Computed values

- rubidium sodium lutetium oxide RbNaLu<sub>2</sub>O<sub>4</sub> (space group #194): DFT (r2SCAN) ΔH<sub>f</sub> -3.0 eV per atom
- InGaS2 (space group Cmc21): r2SCAN+rVV10 ΔH<sub>f</sub> -0.7 eV per atom
- zinc monoxide (space group #216): r2SCAN+rVV10 ΔH<sub>f</sub> -1.7 eV per atom [experiment: ZnO (P63mc): formation enthalpy = -350.46 kJ/mol (single crystal, 298.15 K, calorimetry)]
- Ni-Pt-Sn compound Ni<sub>6</sub>PtSn (space group #225): DFT (r2SCAN) ΔH<sub>f</sub> -0.1 eV per atom